First-principles data

[r²SCAN] strontium manganate(VI) (space group I4_1/amd, No. 141): energy of the lowest non-ferromagnetic order relative to the ferromagnetic state = 17.3 meV per magnetic atom
[r²SCAN] V2ReO6 (space group P4_2/mnm, No. 136): energy of the lowest non-ferromagnetic order relative to the ferromagnetic state = 17 meV per magnetic atom
[r²SCAN] nickel(II) hydroxide (space group Pmn2_1, No. 31): energy of the lowest non-ferromagnetic order relative to the ferromagnetic state = -40 meV per magnetic atom
[r2SCAN+U] RuVO2F6 (space group P21): energy of the lowest non-ferromagnetic order relative to the ferromagnetic state = -188 meV per magnetic atom
[r2SCAN+U] Li4FeO5 (space group P-1, No. 2): energy of the lowest non-ferromagnetic order relative to the ferromagnetic state = -23 meV per magnetic atom
[r2SCAN+U] Li3Ni2RuO6 (space group C2, No. 5): energy of the lowest non-ferromagnetic order relative to the ferromagnetic state = -36 meV per magnetic atom
[r2SCAN+rVV10] Fe2RuCl6 (space group C2/m, No. 12): energy of the lowest non-ferromagnetic order relative to the ferromagnetic state = -1.7 meV per magnetic atom
[GGA-PBE] ZnMnFeF6 (space group C2/m, No. 12): energy of the lowest non-ferromagnetic order relative to the ferromagnetic state = -31 meV per magnetic atom
[r²SCAN] Fe2CoSi (space group P4/nmm, No. 129): energy of the lowest non-ferromagnetic order relative to the ferromagnetic state = 112 meV per magnetic atom
[r²SCAN] Mn2Ge (space group P-62m, No. 189): energy of the lowest non-ferromagnetic order relative to the ferromagnetic state = 58 meV per magnetic atom
[r²SCAN] MnPdAs (space group P4/nmm, No. 129): energy of the lowest non-ferromagnetic order relative to the ferromagnetic state = 60 meV per magnetic atom
[r²SCAN] LiAgCoF6 (space group Pc, No. 7): energy of the lowest non-ferromagnetic order relative to the ferromagnetic state = -11 meV per magnetic atom
[r2SCAN+rVV10] CuCl4 (space group P2_1/c, No. 14) (remark: the magnetic order is undecided): energy of the lowest non-ferromagnetic order relative to the ferromagnetic state = 0.0 meV per magnetic atom
[r²SCAN] Sr2LaOsO6 (space group P2_1/c, No. 14): energy of the lowest non-ferromagnetic order relative to the ferromagnetic state = -32 meV per magnetic atom
[r²SCAN] rutile iron dioxide: energy of the lowest non-ferromagnetic order relative to the ferromagnetic state = -198.3 meV per magnetic atom
[r²SCAN] YMnGe (space group P4/nmm, No. 129): energy of the lowest non-ferromagnetic order relative to the ferromagnetic state = -115 meV per magnetic atom